First-principles data

formula & symmetry & functional & formation energy from the elements [eV/atom] \\
\hline
Hg3Ni2Ti & Fd-3m & r2SCAN & -0.1 \\
cubic FeGe & - & r2SCAN & 0.1 \\